Task: estimate the r2SCAN result for the F_i–S_O pair in monoclinic HfO2 (space group P21/c) (remark: S_O–F_i(+5) can rearrange into a lower defect; the host may rearrange around S_O–F_i(+5); S_O–F_i(+5) may not be converged; S_O–F_i can rearrange into a lower defect; the host may rearrange around S_O(+6); S_O(+6) may not be converged; F_i can rearrange into a lower defect).
Answer: binding energy (positive if they attract) (S_O(+6) + F_i(-1) → S_O–F_i(+5)) 2.86 eV